r2SCAN+rVV10 run on HfIn3Sc3Se8 (space group R-3m) finished: Sc RMS displacement per axis at 0 K = 0.048 Å, In RMS displacement per axis at 0 K = 0.056 Å, Hf RMS displacement per axis at 0 K = 0.035 Å, Se RMS displacement per axis at 0 K = 0.043 Å
r2SCAN+U run on CoMn4O8 (space group C2/m) finished: mean vibrational wavenumber of the Co sublattice = 334 cm^-1, mean vibrational wavenumber of the Mn sublattice = 285 cm^-1, mean vibrational wavenumber of the O sublattice = 472 cm^-1